First-principles data

| crystal | space group | system | method | remark | result |
|---|---|---|---|---|---|
| rutile SnO₂ | P4₂/mnm | Co dopant on a Sn site, net spin 1 μB at charge 0 and 2 μB at charge -1, in a metastable form at charge -1 | r²SCAN + one-dimensional multiphonon theory with HSE06 coupling | a lower electronic state was found; other routes probably dominate; such values missed their lab check badly, and real capture can be far faster | direct multiphonon capture cross-section at 300 K (hole capture at charge -1) 8.6e-19 cm² |
| Zr-O bond breaking by acid hydrolysis (H₃O⁺, aqueous) in the Zr(OH)₃-OZr(OH)₃ cluster model of ZrO₂ | - | 2 further explicit waters, etchant at 1 mol/L, hydrolysis | ωB97M-V/C-PCM//B3LYP-D4 | this method missed its lab check; the change with temperature is unreliable; the metal has fewer neighbors than in many solids, so may react far more easily than its film; the metal may hold too few waters; ωB97M-V's barriers on metals are below measured ones; forms with a further bridge, which can be much lower, were left out | log10 of the Eyring rate per bond in s⁻¹ (80 °C, 1 mol/L of etchant) 3.9; log10 of the Eyring rate per bond in s⁻¹ (160 °C, 1 mol/L of etchant) 5.6 |